Crystal; Space group; Case; Functional; Result
Cs₂K₄I₅Br; Amm2, orthorhombic; +1.8% shear strain between [001] and [010]; MS2; theoretical smallest direct gap 4.434 eV
C₁₂H₁₁Cl₃CoN₆; P-1, triclinic; at 2 GPa; rVV10; lowest optical phonon at the zone centre (negative if imaginary) 23.32 cm⁻¹